Hf3 Ni4 V1 (P4/mmm, tetragonal) / PBEsol / average DOS within approximately ±0.2 eV of the Fermi level 1.037 states/eV per atom / spin polarization near the Fermi level 5.25 % / highest spin magnetic moment among all atomic sites 1.118 μ_B / K_u -0.038 MJ/m³ / M_orb for the most magnetic atomic species 0.011 μ_B / shear modulus (VRH average) 38.83 GPa
Pb2 Se3 (R-3c, rhombohedral), +1% equibiaxial strain in (0001), other strain components zero / HSE06 / average DOS within approximately ±0.2 eV of the Fermi level 0.677 states/eV per atom
YPd2Zn (Pmma) / r²SCAN / average DOS within approximately ±0.2 eV of the Fermi level 0.463 states/eV per atom
Hf1 Sb1 V1 (I4/mmm, tetragonal) / WC / average DOS within approximately ±0.2 eV of the Fermi level 0.572 states/eV per atom
Al8 Cu1 (I4/mmm, tetragonal), in the NbAl8 lattice / HSE06 / average DOS within approximately ±0.2 eV of the Fermi level 0.295 states/eV per atom
fluorite-type AmO2, +1.5% biaxial strain parallel to (001) / PBEsol+SOC (remark: doubtful) / average DOS within approximately ±0.2 eV of the Fermi level 1.078 states/eV per atom
Fe1 Hf2 Ir1 (P4/mmm, tetragonal) / PBEsol+SOC / average DOS within approximately ±0.2 eV of the Fermi level 0.561 states/eV per atom / highest spin magnetic moment among all atomic sites 1.046 μ_B / magnitude of the largest atomic orbital magnetic moment 0.020 μ_B
Au3 Cu7 (C2/m, monoclinic), uniaxially strained by -1.2% along [100] / PBEsol / average DOS within approximately ±0.2 eV of the Fermi level 0.282 states/eV per atom / strain energy 0.821 meV per atom / stress along the uniaxial loading direction (positive for tension) -1.782 GPa
Hf3Pt2NiAl3 (P-62m), +1.6% uniaxial strain along [0001] / MS2 / average DOS within approximately ±0.2 eV of the Fermi level 0.369 states/eV per atom
Ti2Rh2In (P4/mbm), on the lattice of Ti2Co2In / r²SCAN / average DOS within approximately ±0.2 eV of the Fermi level 0.603 states/eV per atom
B4 Ga1 N1 P4 (R3m, rhombohedral) / HISS / average DOS within approximately ±0.2 eV of the Fermi level 0.060 states/eV per atom
Au4 Pd1 Y1 (F-43m, cubic) / rSCAN / average DOS within approximately ±0.2 eV of the Fermi level 0.537 states/eV per atom